Task: estimate the r²SCAN result for SiO2/Si(110) graded interface with B substituted for Si (1.59×10¹⁴ per cm²) (remark: a nearly equal site gives another shift; energies inside the insulator are largely the cost of charging the slab; an idealized interface; this method failed its lab check).
Answer: substitutional impurity energy in the bulk of the silicon, referenced to the principal interfacial site 0.11 eV, ΔE vs. main interface site (Si site, atomic layer 5 of Si) 0.10 eV, E(Si site, 2nd atomic layer of Si) − E(main interface site) 0.00 eV, site energy w.r.t. the main interface site (substitutional, 1st Si atomic layer) 0.08 eV, energy change on moving the impurity from the main interface site to the Si site in the bulk of SiO2 2.99 eV and energy change on moving the impurity from the main interface site to the O site in the bulk of SiO2 2.61 eV

Task: estimate the r²SCAN result for Ga in place of Ge or Si at the interface of Ge on Si(001) (1.69×10¹⁴ per cm²).
Answer: E(Ge site, 2nd atomic layer of Ge) − E(main interface site) 0.00 eV and substitutional impurity energy in the bulk of the germanium, referenced to the principal interfacial site -0.11 eV

Q: What does HSE give for Pt in place of Ni at the interface of NiGe(001) on Ge(001) (1.03×10¹⁴ per cm²) (remark: the contact is strongly strained; an idealized interface; the same calculation in r2SCAN failed its lab check)?
A: The total energy with the impurity replacing Ni in the fourth atomic layer of NiGe minus that with it at the main interface site is 0.00 eV and the energy change on moving the impurity from the main interface site to the Ni site in the bulk of NiGe is 0.17 eV.

Q: What does r²SCAN give for Ga in place of Si at the interface of TiSi(010) on Si(110) (1.59×10¹⁴ per cm²) (remark: the contact is strongly strained; an idealized interface; this method failed its lab check)?
A: The substitutional impurity energy in the bulk of the silicon, referenced to the principal interfacial site is 1.21 eV, the ΔE vs. main interface site (Si site, atomic layer 5 of Si) is 1.09 eV, the E_rel (substitutional, Si atomic layer 3, main interface site = 0) is 0.86 eV, the site energy w.r.t. the main interface site (substitutional, 1st Si atomic layer) is 0.00 eV and the energy change on moving the impurity from the main interface site to the Si site in the bulk of TiSi is 1.09 eV.

Q: What does HSE give for H as an interstitial at the interface of TiN(001) on Si(001) (1.35×10¹⁴ per cm²) (remark: the contact is strongly strained; an idealized interface; the same calculation in r2SCAN failed its lab check)?
A: The E(interstitial in Si interior) − E(main interface site) is 1.99 eV, the E(interstitial at interface) − E(main interface site) is 0.00 eV and the E(interstitial in TiN bulk) − E(main interface site) is 2.32 eV.

Task: estimate the HSE result for Pt substituting for Ti at the TiSi(111)/Si(001) interface (1.12×10¹⁴ per cm²) (remark: another sort of site lies lower; a nearly equal site gives another shift; an idealized interface; the same calculation in r2SCAN failed its lab check).
Answer: site energy w.r.t. the main interface site (substitutional, 1st Si atomic layer) -0.99 eV, E(Ti site, 2nd TiSi atomic layer) − E(main interface site) 0.00 eV and energy change on moving the impurity from the main interface site to the Ti site in the bulk of TiSi 1.02 eV

Q: What does HSE give for the GaP/Si(001) heterojunction with Be replacing an interfacial Si atom (1.69×10¹⁴ per cm²)?
A: The substitutional impurity energy in the bulk of the silicon, referenced to the principal interfacial site is 1.20 eV and the site energy w.r.t. the main interface site (substitutional, 1st Si atomic layer) is 0.00 eV.

Q: What does HSE give for Sb-doped NiSi(010)/Si(001) interface (Sb on Si site) (1.69×10¹⁴ per cm²) (remark: an idealized interface; the same calculation in r2SCAN failed its lab check)?
A: The substitutional impurity energy in the bulk of the silicon, referenced to the principal interfacial site is 0.86 eV, the E_rel (substitutional, Si atomic layer 3, main interface site = 0) is 0.26 eV, the E(Si site, 2nd atomic layer of Si) − E(main interface site) is 0.16 eV, the site energy w.r.t. the main interface site (substitutional, 1st Si atomic layer) is 0.00 eV and the energy change on moving the impurity from the main interface site to the Si site in the bulk of NiSi is 1.04 eV.

Q: What does r²SCAN give for the Si0.5Ge0.5/Ge(001) heterojunction with an interfacial Ge or Si atom replaced by B (1.55×10¹⁴ per cm²) (remark: the alloy is an ordered stand-in)?
A: The energy change on moving the impurity from the main interface site to the Ge site in the bulk of Si0.5Ge0.5 is 0.14 eV and the energy change on moving the impurity from the main interface site to the Si site in the bulk of Si0.5Ge0.5 is 0.12 eV.

Task: estimate the HSE result for Sc in place of Ga or In at the interface of In0.5Ga0.5As on InP(001) (1.43×10¹⁴ per cm²).
Answer: energy change on moving the impurity from the main interface site to the In site in the bulk of InP 0.01 eV, ΔE vs. main interface site (In site, 3rd atomic layer of InP) 0.00 eV and energy change on moving the impurity from the main interface site to the Ga site in the bulk of In0.5Ga0.5As 0.22 eV

Task: estimate the r²SCAN result for Al/Si junction, Al(001) on Si(001), with substitutional P on the Si site at the interface (1.69×10¹⁴ per cm²) (remark: the contact is strongly strained; a lone dopant may differ; an idealized interface; this method failed its lab check).
Answer: substitutional impurity energy in the bulk of the silicon, referenced to the principal interfacial site 1.43 eV, energy change on moving the solute from the main interface site to a substitutional site in the 6th Si atomic layer 1.21 eV, E_rel (substitutional, Si atomic layer 3, main interface site = 0) 0.84 eV, E(Si site, 2nd atomic layer of Si) − E(main interface site) 0.78 eV, site energy w.r.t. the main interface site (substitutional, 1st Si atomic layer) 0.00 eV and substitutional impurity energy in the bulk of the aluminum, referenced to the principal interfacial site 1.47 eV

Task: estimate the r²SCAN result for N in place of Si at the interface of Al(001) on Si(001) (1.69×10¹⁴ per cm²) (remark: another sort of site lies lower; the contact is strongly strained; a lone dopant may differ; an idealized interface; this method failed its lab check).
Answer: substitutional impurity energy in the bulk of the silicon, referenced to the principal interfacial site 2.40 eV, E(interstitial in Si interior) − E(main interface site) 2.23 eV, energy change on moving the solute from the main interface site to a substitutional site in the 6th Si atomic layer 2.30 eV, E_rel (substitutional, Si atomic layer 3, main interface site = 0) 1.68 eV, site energy w.r.t. the main interface site (substitutional, 1st Si atomic layer) 0.00 eV and E(interstitial at interface) − E(main interface site) -0.27 eV